DFT results

NiCo3Mo2 (P-6m2, No. 187) was studied in HSE06 hybrid DFT (remark: doubtful), where its formation energy equals 0.2 eV/atom.
Within DFT (PBEsol), Co2Nb (Immm, No. 71) is found to have a density of 9.318 g/cm³, a mean distance to the nearest neighbour of 2.509 Å, a lattice constant a of 2.683 Å, a lattice constant b of 3.507 Å, a lattice constant c of 7.985 Å and a mean distance from the Co site to its 12 nearest neighbours of 2.603 Å.
Within HSE06 hybrid DFT, LiGaSTe (I212121) is found to have a theoretical band gap of 3.0 eV.
Within r2SCAN meta-GGA, CrPdFeNi3 (R3m) (remark: not the ground state) is found to have a formation energy of 0.1 eV/atom.
Within DFT (PBEsol), FeNaSe3 (R-3, No. 148) is found to have a magnetic moment of 0.0 μB/atom.
BaMg2Cu2 (I4/mmm) (+0.75% uniaxial strain along [001]) was studied in DFT (PBEsol), where its volume equals 23 Å³/atom.
Within rVV10, SnPt2S6 (C2/m) is found to have a theoretical band gap of 1.0 eV.
Within PET-OMat-S (machine-learned potential), SnGe13 (I-4m2, No. 119) is found to have a formation energy of 0.0 eV/atom.
GaTi2N (R-3m, No. 166) (shear strain of +1.5% between the [1-100] and [0001] directions) was studied in DFT (PBEsol), where its lowest optical phonon at the zone centre (negative if imaginary) equals 128.2 cm⁻¹.
Within DFT-LDA, 2H-SnS2 (P-3m1) (-1.6% biaxial strain in the (10-10) plane) is found to have a volume of 21 Å³/atom.
Within PBEsol+DMFT, NiAs-type TiSe (P63/mmc) (-2% biaxial strain in the (11-20) plane) is found to have a largest lasting moment of a d shell in the paramagnet of 0.274 μB, a largest instantaneous moment of a d shell of 1.667 μB and a mass enhancement of the quasiparticles of 1.356.
Within r2SCAN meta-GGA, AuZr2Mg (P4mm, No. 99) is found to have a formation energy of -0.3 eV/atom.